First-principles data

[DFT-PBEsol] amorphous SiO2 slab bearing 4.1 OH per square nanometer of surface, band of the symmetric C-H stretch of CH3 bonded to Si (2 modes per cell) at the reacting site after the step O-H* + SiMe3(NMe2) → O-SiMe2(NMe2)* + CH4, 1.5 nm² cell (remark: not checked against measurements; one small patch, and a learned potential made the glass; the product may have lower forms): IR intensity per cell with the field normal to the surface = 1.8 km/mol